Simulation summary

La impurity at the Σ5 (310)[001] symmetric tilt grain boundary in face-centered cubic Cu, segregation site: most open Cu, boundary area per solute atom = 0.81 nm²
functional: r2SCAN
remark: this method missed its lab check
segregation energy from a substitutional site in bulk Cu (negative if bound): -2.64 eV